DFT results

Formula  Symmetry  Case  Functional  Remark  Result
HfZr7N8  I4/mmm  uniaxially strained by -1% along [100]  PET-OMat-S (machine-learned potential)  -  volume 12.0 Å3/atom
Ni4Si3Ge  Pm  -  PBE  -  a-axis lattice constant 5.250 angstrom; b-axis length 3.375 angstrom; lattice constant c 5.692 angstrom; crystallographic density D_x 6.449 g cm⁻³; ⟨d_NN⟩ 2.304 angstrom; β angle of the conventional unit cell 90.05 °
MgHf2O5  Cmcm  uniaxially strained by -0.8% along [010]  r²SCAN  -  longest Hf–neighbour distance in the first coordination sphere 2.227 angstrom; ⟨ε_⊥⟩ 0.241 %
In3Al2AsSb4  R3m  -  PBE  -  volume 32.8 Å3/atom
Cd8S4Se3Te  P3m1  -  B3LYP  -  computed band gap 1.05 eV
BaSrTi2O6  Amm2  -  MACE-MPA-0 (machine-learned potential)  -  formation energy per atom -3.26 eV per atom
HfPtSe2Te2  P3m1  -  vdW-DF-cx  -  computed band gap 0.00 eV
Mg3ZnO4  P-6m2  -  r²SCAN  -  a-axis lattice constant 3.477 angstrom; lattice constant c 8.441 angstrom; crystallographic density D_x 3.802 g cm⁻³; ⟨d_NN⟩ 2.007 angstrom
Rb2ZnPtCl6  P-3m1  -  PBEsol  doubtful: a missing or small moment may come from starting with too little spin, or none  near-Fermi-level density of states (DOS, window half-width ≈ 0.2 eV) 0.690 states/eV per atom
CdMnTe2  R3m  -  PBE  not the ground state  formation energy per atom -0.27 eV per atom
YGaO3  R-3  R-3 order with 43% unlike pairs  PBEsol  -  conduction-band effective mass 0.30 m₀
ZnSnF6  Pm  -  HSE06@PBE  -  computed band gap 4.03 eV
alpha-Mg3Bi2  P-3m1  -  PBEsol  -  volume 27.5 Å3/atom
ZrMnNi2  Amm2  -  PBEsol  -  formation energy per atom -0.13 eV per atom
NbTaCSi  R3m  pressure: 5 GPa  LDA  -  near-Fermi-level density of states (DOS, window half-width ≈ 0.2 eV) 0.658 states/eV per atom; average Fermi velocity 4.938 10⁵ m/s
SnGeSiO6  P2  -  SevenNet-l3i5 (machine-learned potential)  -  formation energy per atom -1.86 eV per atom